Computed values

TASK run on MgZn4O5 (I-4) finished: excess of the minimum direct energy gap over E_g (DFT, TASK functional) = 0.00 eV
TASK run on Ca2Mg6SnP6 (R-3) finished: excess of the minimum direct energy gap over E_g (DFT, TASK functional) = 0.21 eV